DFT results

crystal & space group & theory & remark & result \\
\hline
As2 Ba4 Br1 Cl1 & P2/m & r2SCAN & - & formation energy per atom -1.97 eV/atom \\
Ce1 Pd2 Sb2 Zr1 & P3̄m1 & HSE06 & not the ground state & density of states N(E) averaged over approximately EF ± 0.2 eV 0.359 states/eV per atom; degree of spin polarisation around EF -5.51 %; maximum local spin moment 1.012 μ_B \\
Br1 Cs2 F2 I1 & I4mm & DD-PBE0 & - & theoretical energy band gap 5.04 eV \\
Be3 S4 Te2 Zn3 & P3m1 & TASK & - & theoretical energy band gap 2.72 eV \\